Crystal; Space group; Case; Theory; Remark; Seebeck coefficient S at T = 300 K and doping concentration 1e+18 cm⁻³ [μV K⁻¹]; Seebeck coefficient S at T = 300 K and doping concentration 1e+19 cm⁻³ [μV K⁻¹]; Seebeck coefficient S at T = 300 K and doping concentration 1e+20 cm⁻³ [μV K⁻¹]; Seebeck coefficient S at T = 300 K and doping concentration 1e+21 cm⁻³ [μV K⁻¹]
VFe4AlSi2; R-3m; holes; r2SCAN + spin-orbit coupling; The undoped crystal's own electrons and holes change the coefficient by 10 μV/K or more up to 10¹⁸ per cm³ at 600 K and up to 10¹⁹ at 900 K, and the second set's often at heavier doping and lower temperature too. Those values hang on the gap, and on giving electrons and holes the same relaxation time; 540; 344; 164; 51